DFT results

formula	space group	functional	remark	energy of mixing from Cs2LiInCl6 and K2LiInCl6 in the P-3m1 structure [meV/atom]
CsKLiInCl6	#156	DFT-PBEsol	doubtful: the cell and its end members may not have kept one structure	1.170